Simulation summary

With HSE06 hybrid DFT, we obtain for an O vacancy near the interface of monoclinic HfO2(001) on amorphous SiO2 (0.6 Å into the amorphous SiO2 from interface 2, at a site bonded to 1 Hf + 1 Si) (remark: one site in one model; a metastable level; not converged with the cell's size; this method missed its lab check) a trap energy above the monoclinic HfO2 valence band, +2/+1 transition of 4.05 eV, a (+2/+1) charge transition level below the CBM of monoclinic HfO2 of 1.63 eV, an ε(+2/+1) − E_VBM, a-SiO2 of 4.66 eV and an energy from the +2/+1 transition level up to the amorphous SiO2 CBM of 2.81 eV.